First-principles data

Compound	Symmetry	Case	Method	Remark	Result
the transition state of the gas-phase ligand exchange MoO2Br2 + TiCl4 → MoO2BrCl + TiBrCl3	-	singlet path, step 1 of 2	ωB97X-D3(BJ)	-	Ti-Br distance (bond that the reaction forms) 2.94 Å; Ti-Br Mayer bond order (bond that the reaction forms) 0.28
freestanding (111)-oriented HfO₂ thin film 3 cation layers thick, cut from the ferroelectric orthorhombic Pca2_1 phase	-	polar axis c, with 4 × (O replaced by 2 F) on each face per 45 Å² cell	PBEsol on r2SCAN+rVV10 geometries	not checked against measurements; it may have no barrier to the lower form; only metastable	vacuum level at the polarization's positive face minus that at its negative face -0.59 eV
AlCl adsorbed on Rh(111) precovered with 9.9 AlCl per nm²	-	1.01 nm² cell	rev-vdW-DF2	the layer rearranges into a higher form than its reference, and a lower one may exist	net Bader charge on the adsorbate 1.18 e; work function change on adsorption 0.25 eV; highest harmonic wavenumber of the adsorbate 530 cm-1
amorphous oxide of In and Ga in the atomic ratio 1:2	-	In atom (bonded to 6 O at 2.02 to 2.51 Å), defect-free, quenched sample 5	LAK on r2SCAN geometries	such values missed their lab check, which had only other elements; a learned potential made the glass	quadrupole coupling C_Q of ¹¹⁵In -280 MHz
polar orthorhombic (Pca21) HfO2 with Gd on 6.25% of the cation sites and compensating vacancies on 1.56% of the O sites	-	(111) film at 0% biaxial strain, one quasi-random Hf30Gd2O63 cell, uniform polarization reversal with the polar and spacer layers swapping roles	DFT (r2SCAN)	not checked against measurements	switching barrier 65.1 meV per formula unit; energy of the reversed state relative to the start, with the dopants left in place 17.8 meV per formula unit; spontaneous polarization (half the charge switched along c) 46.8 μC/cm²
HCO on C₆H₆-precovered Mo(110) (1.7 C₆H₆/nm²)	-	1.75 nm² cell	r2SCAN+rVV10//rev-vdW-DF2	the same calculation in rev-vdW-DF2 missed its lab check on clean surfaces; the clean surface's cell may differ in width	change in adsorption energy from the clean surface (positive if weaker) -0.03 eV
the gas-phase dissociation Mg(SiMe3)2⁻ → Mg(SiMe3)⁻ + SiMe3	-	-	ωB97M-V//ωB97X-D3(BJ)	not checked against measurements	dissociation energy at 0 K 1.82 eV
RuAl (ruthenium aluminide)	Pm-3m, no. 221	vacancy-assisted hafnium migration, starting from Hf on Ru's site and a vacancy of Ru, whose lowest pair has Hf moved to Al's site	optB86b-vdW on r2SCAN geometries	the same calculation in r2SCAN missed its lab check; an upper bound	activation energy of diffusion at a fixed vacancy concentration 2.11 eV
GaAs (gallium(III) arsenide)	F-43m, no. 216	ordered alloy formed by replacing 1 out of every 8 Ga atoms with Ge, neutral Ga7GeAs8 cell of symmetry F-43m	DFT (r2SCAN)	good to about 1 Å³	volume change per Ge atom (from the pure host) 6.9 Å³
F_O in amorphous In-Ga-Zn-O (In:Ga:Zn = 1:2:1)	-	at an O site originally bonded to Ga at 1.84 Å, Ga at 1.87 Å, Zn at 2.33 Å	HISS	a learned potential made the glass; not checked against measurements; one site in one model	Fermi level, counted upwards from the conduction band minimum, at which the ion takes two electrons and parts into a neutral O vacancy and a distant ion (charge +1) 0.27 eV
gas-phase formation of WO(CH₃S)Cl₃ and HCl from WOCl₄ and CH₃SH by protonolysis	-	-	PW6B95-D3(BJ)//ωB97X-D3(BJ)	the same calculation in ωB97M-V missed its lab check on transition metals' reaction enthalpies	reaction enthalpy at 298 K 7.2 kJ/mol
ethylenediamine-assisted reaction Si(OSiH₃)₃-OH + H2O (aq, Si-O cleavage, SiO₂ cluster model)	-	3 further explicit waters, etchant at 1 mol/L, a second alternative to the lowest path found, associative path	ωB97M-V/SMD//B3LYP-D4	this method missed its lab check	Gibbs energy barrier at 25 °C (largest rise from the reactants or any minimum reached first) 58.1 kJ/mol